Calculated properties

Within Stillinger-Weber (force field), ordered Cd0.25Hg0.75Te (P-43m) is found to have a mixing energy relative to CdTe and HgTe in the F-43m structure of 0.013 meV atom⁻¹.